PET-MAD-S 1.6 (machine-learned potential) gives AgLi2NaRb4Te4 (space group I-42m, no. 121) a volume per atom of 33.6 Å³/atom. HSE06+D3 gives Br2Se2Zr (space group P-1, no. 2) a lattice parameter a of 6.802 Å, a lattice constant b of 7.080 Å, a lattice constant c of 7.507 Å, a D_calc of 4.743 g/cm³, a mean NN distance of 2.557 Å and a mean interlayer d-spacing of 6.780 Å. DFT-HSE06 predicts that neutral Vac_Si (site 5 of 5) in tin silicide SnSi11 (space group P31m, no. 157) (36-atom host supercell) has a theoretical highest occupied to lowest unoccupied eigenvalue gap of 0.000 eV. r2SCAN+SOC predicts that the (100) face of zirconium tantalum germanide Zr2TaGe2 (space group P4/mbm, no. 127) (10.4 Å thick layer) (remark: doubtful: it includes the strain energy of another functional's geometry) has a surface energy σ of 2.46 J m-2. DFT-HSE06 predicts that the (001) face of Zr-Ag-Zn compound Zr2Ag4Zn3 (space group Fmmm, no. 69) (20.1 Å thick layer) has a theoretical E_gap of 0.00 eV. HSE06+D3(BJ) gives Hf2STe3 (space group C2/m, no. 12) an average DOS within approximately ±0.4 eV of the Fermi level of 0.104 states/eV per atom. MACE-MPA-0 (machine-learned potential) predicts that neutral Mg_Si in magnesium silicide Mg2Si (space group P4/nmm, no. 129) (24-atom supercell, Mg-rich conditions) has an E_form of 1.13 eV. DFT-PBEsol predicts that the (100) surface of ZrNi2Si2 (space group P4/nmm) (3.8 Å film) has a work function Φ of 4.50 eV. DFT-r2SCAN predicts that neutral Vac_Sb (site 7 of 8) in indium gallium aluminum antimonide In2GaAlSb4 (space group Pm, no. 6) (32-atom supercell, elemental reference states) has an E_form of 2.44 eV. DFT-HSE06 predicts that the rubidium scandium silver fluoride Rb2ScAgF6 (space group R-3, no. 148) has an E_f of -3.10 eV atom⁻¹. DFT-PBEsol predicts that the (10-10) surface of MgZn2F6 (space group P-31m) (8.8 Å film) has a CBM depth below vacuum of 3.48 eV. DFT-PBEsol gives the (001) surface of Co2PtNi8 (space group C2/m) (16.1 Å film) an average DOS within approximately ±0.2 eV of the Fermi level of 1.226 states/eV per atom, a spin polarisation in the vicinity of the Fermi level of -73.20 % and a maximum spin magnetic moment on a single atom of 2.000 μ_B.